DFT results

LDA gives InSc2S (R-3m) an elastic Debye temperature of 384.8 K.
HSE06 gives PbAu (P6_3/mmc) an elastic Debye temperature of 125.8 K.